| Crystal | Symmetry | Case | Theory | Remark | Result |
|---|---|---|---|---|---|
| monoclinic Na6SnWO8 | P2 | -1.2% biaxial strain in the (001) plane | PBEsol | doubtful | electron effective mass 1.14 m₀ |
| hexagonal NiAg | P-6m2 | - | LDA | - | average Fermi velocity 3.051 10⁵ m/s; maximum atom-resolved spin moment 0.203 Bohr magnetons |